a-Ge0.32Se0.68 was studied in DFT-r2SCAN (remark: a learned potential made the glass), where its static k value equals 8.47.
amorphous Si50Al33Y17 oxide was studied in r2SCAN+rVV10 (remark: a learned potential made the glass), where its density equals 3.027 g/cm3, its elastic modulus equals 89.7 GPa, its average number of nearest neighbors per cation equals 4.54, its average bond distance equals 1.850 angstrom and its ΔEf equals -3.18 eV atom⁻¹.
Within DFT-r2SCAN, a-HfAlOxNy (Hf:Al = 76:24, O:N = 84:16) (remark: a learned potential made the glass) is found to have a static k value of 19.3.
Within r2SCAN+rVV10, a-SiAlOxNy (Si:Al = 95:5, O:N = 35:65) (remark: a learned potential made the glass) is found to have a density of 2.871 g/cm3, an elastic modulus of 190 GPa, an average number of nearest neighbors per cation of 4.00, an average bond distance of 1.717 angstrom and a ΔEf of -1.64 eV atom⁻¹.
amorphous Ge40In11Te49 was studied in r2SCAN with HSE06's shift (remark: a learned potential made the glass; this method failed a lab check: Tauc gap, between like materials), where its computed Tauc band gap equals 0.276 eV.
a-Al0.66Hf0.21Ti0.13O1.67 was studied in DFT-r2SCAN (remark: a learned potential made the glass), where its static k value equals 12.9.
Within r2SCAN+rVV10, a-SiZrOxNy (Si:Zr = 93:7, O:N = 31:69) (remark: a learned potential made the glass) is found to have a density of 3.030 g/cm3, an elastic modulus of 180 GPa, an average number of nearest neighbors per cation of 4.14, an average bond distance of 1.757 angstrom and a ΔEf of -1.61 eV atom⁻¹.
amorphous Sn58Zn22In20 oxide was studied in r2SCAN+rVV10 (remark: a learned potential made the glass), where its density equals 6.453 g/cm3, its elastic modulus equals 116 GPa, its average number of nearest neighbors per cation equals 5.52, its average bond distance equals 2.072 angstrom and its ΔEf equals -1.73 eV atom⁻¹.
a-AlLaOxNy (Al:La = 54:46, O:N = 62:38) was studied in r2SCAN with HSE06's shift (remark: a learned potential made the glass), where its computed Tauc band gap equals 3.55 eV and its refractive index n at λ = 633 nm equals 2.120.
amorphous Ge85Al10La5 oxide was studied in r2SCAN+rVV10 (remark: a learned potential made the glass), where its density equals 3.909 g/cm3, its elastic modulus equals 52.7 GPa, its average number of nearest neighbors per cation equals 4.29, its average bond distance equals 1.828 angstrom and its ΔEf equals -1.93 eV atom⁻¹.
amorphous Zn68In32 oxide was studied in r2SCAN with HSE06's shift (remark: a learned potential made the glass), where its refractive index n at λ = 633 nm equals 2.167.
Within DFT-r2SCAN, a-HfScOxNy (Hf:Sc = 75:25, O:N = 92:8) (remark: a learned potential made the glass) is found to have a static k value of 21.0.
Within r2SCAN+rVV10, a-Ge0.34Sb0.27Se0.39 (remark: a learned potential made the glass) is found to have a density of 5.198 g/cm3, an elastic modulus of 31.5 GPa, an average number of nearest neighbors per atom of 3.00, an average bond distance of 2.586 angstrom and a ΔEf of -0.0522 eV atom⁻¹.
a-Ta0.51Zn0.35Hf0.14O1.9 was studied in r2SCAN+rVV10 (remark: a learned potential made the glass), where its density equals 7.645 g/cm3, its elastic modulus equals 102 GPa, its average number of nearest neighbors per cation equals 5.43, its average bond distance equals 2.002 angstrom and its ΔEf equals -2.79 eV atom⁻¹.
Within r2SCAN+rVV10, a-Al0.6Si0.27Ca0.13O1.57 (remark: a learned potential made the glass) is found to have a density of 2.813 g/cm3, an elastic modulus of 100 GPa, an average number of nearest neighbors per cation of 4.61, an average bond distance of 1.876 angstrom and a ΔEf of -3.17 eV atom⁻¹.
Within r2SCAN+rVV10, amorphous Ta57Zr43 oxide (remark: a learned potential made the glass) is found to have a density of 6.982 g/cm3, an elastic modulus of 118 GPa, an average number of nearest neighbors per cation of 6.08, an average bond distance of 2.042 angstrom and a ΔEf of -3.27 eV atom⁻¹.
a-Nb0.75Hf0.25O2.375 was studied in r2SCAN with HSE06's shift (remark: a learned potential made the glass), where its computed Tauc band gap equals 4.30 eV and its refractive index n at λ = 633 nm equals 2.072.
Within r2SCAN+rVV10, a-Zn0.53In0.27Si0.2O1.335 (remark: a learned potential made the glass) is found to have a density of 5.283 g/cm3, an elastic modulus of 87.6 GPa, an average number of nearest neighbors per cation of 4.51, an average bond distance of 1.978 angstrom and a ΔEf of -1.97 eV atom⁻¹.
Within r2SCAN with HSE06's shift, amorphous Zr17Te83 oxide (remark: a learned potential made the glass) is found to have a computed Tauc band gap of 3.67 eV and a refractive index n at λ = 633 nm of 2.155.
Within r2SCAN with HSE06's shift, a-SiMgOxNy (Si:Mg = 70:30, O:N = 66:34) (remark: a learned potential made the glass) is found to have a computed Tauc band gap of 5.25 eV and a refractive index n at λ = 633 nm of 1.705.
a-S0.4Se0.4Ge0.2 was studied in r2SCAN with HSE06's shift (remark: a learned potential made the glass; this method failed a lab check: Tauc gap, between like materials), where its computed Tauc band gap equals 2.14 eV.
a-In0.47Al0.4Zn0.13O1.435 was studied in r2SCAN with HSE06's shift (remark: a learned potential made the glass), where its refractive index n at λ = 633 nm equals 1.917.
a-Ti0.37Si0.33Nb0.3O2.15 was studied in DFT-r2SCAN (remark: a learned potential made the glass), where its static k value equals 13.9.
Within r2SCAN with HSE06's shift, a-Y0.64Hf0.36O1.68 (remark: a learned potential made the glass) is found to have a computed Tauc band gap of 5.45 eV and a refractive index n at λ = 633 nm of 2.007.